DFT results

diamond cubic silicon, hydrogen–antimony defect pair (H$_{i}$–Sb$_{Si}$), charge-state-specific ground-state geometry; hybrid DFT (HSE06) (remark: the pair may not be bound); lowest of the three principal elastic dipole components, charge +2, Fermi level pinned to the VBM (positive = lattice dilation): 11.3 eV; second-largest principal value of the elastic dipole tensor P$_{ij}$ at q = +2 with the Fermi level at the valence band edge (positive sign for expansion): 11.5 eV; largest eigenvalue of the defect force-dipole tensor at charge +2, with the Fermi level at the valence band edge (positive when the defect expands the lattice): 15.6 eV
bare β-Si$_3$N$_4$ (0001) surface, C atom (in CH3; bonded to 3 H, and to Si of the surface; one of 3 alike) of reacted GaMe3 (split into Ga (on N) and 3 × CH3 (on Si)), coverage 0.67 × 10¹⁴ cm⁻²; r²SCAN on r²SCAN+rVV10 geometries (remark: the surface is metastable, as it has a lower form; other products may be lower); ground-state q$_{Bader}$(C): -0.70 e; Bader charge of C with the core hole (hole charge included): -1.40 e; Bader electron gain ΔN of the adsorbate in response to core ionization (overestimates the transferred charge): 0.27
polar orthorhombic (Pca21) HfO2 with Mg on 3.12% of the cation sites and compensating vacancies on 1.56% of the O sites, (111) film at 0% biaxial strain, one quasi-random Hf31MgO63 cell, uniform polarization reversal with the polar and spacer layers swapping roles; DFT (r2SCAN) (remark: the same calculation in r2SCAN+rVV10 missed its lab check; another path to the same state is lower; real films switch at far lower fields); intrinsic coercive field from the maximum slope of the switching path, forward: 13.3 MV/cm; theoretical intrinsic coercivity from the steepest slope of the polarization-reversal path, backward: 9.8 MV/cm
amorphous InGaZnO$_4$ capped with amorphous HfO$_2$, Ga atom (bonded to 5 O at 1.89 to 2.18 Å; 4.7 Å into the amorphous InGaZnO4 from the interface) in a stack; hybrid DFT (HSE06) (remark: one small model of the interface); ground-state IAO charge of Ga: 1.03 e
oxidative attack of Br$_2$ on the Ga–P bond of the Ga(OH)$_2$(H$_2$O)–PH$_2$ cluster model of GaP in water, with 3 extra water molecules treated explicitly, 1 mol L⁻¹ etchant, oxidation via a multistep mechanism; r²SCAN-D4/SMD//B3LYP-D4 (remark: this method missed its lab check; rough, as its top isn't a saddle; the metal has fewer neighbors than in many solids, so may react far more easily than its film; the metal may hold too few waters; ωB97M-V's barriers on metals are below measured ones); ΔG‡(25 °C, largest rise from reactants or any earlier minimum): 12.9 kJ mol⁻¹; log10(k$_{Eyring}$/s⁻¹) per bond at 25 °C with 1 mol/L etchant: 10.5
amorphous Al$_2$O$_3$ capacitor with TaN(001) electrodes, N atom (bonded to 5 Ta at 2.18 to 2.29 Å; in the electrode's outer plane) in a stack; PBEsol ΔSCF on r²SCAN geometries (remark: atoms' shifts narrowly missed their lab check; one small model of the interface; the stack has a lower, rebuilt form); binding energy of the nitrogen 1s core level from the Fermi energy, calibrated using one experimental line: 397.86 eV; ΔBE (N 1s, vs. electrode-interior mean): -0.41 eV; initial-state contribution to the N 1s core-level shift relative to the mean line inside the electrode: -0.33 eV; final-state term of ΔE$_B$(N 1s) relative to the mean E$_B$ in the electrode interior: -0.08 eV
alpha-quartz SiO2 (P3221), C on Si's site, charge -1, spin 1/2, about C1 symmetry, nucleus: O with 1 C at 1.36 Å and 1 Si at 1.63 Å, 1.36 Å from the atom with the most spin, the lower in isotropic coupling's size of 2 such; PBEsol on HSE06 geometries (remark: this charge is never the stable one); ¹⁷O A$_{iso}$: -3.75 MHz; electron–nuclear dipolar coupling constant T for ¹⁷O (A∥ = A$_{iso}$ + 2T): -18.0 MHz; nuclear quadrupole coupling constant of ¹⁷O: -8.72 MHz; Voronoi spin population of the atom: 0.100 electrons
gas-phase dissociation PO(OMe)2 → PO(OMe) + OCH3; CCSD(T)//ωB97X-D3(BJ) (remark: not checked against measurements); dissociation energy at 0 K: 1.86 eV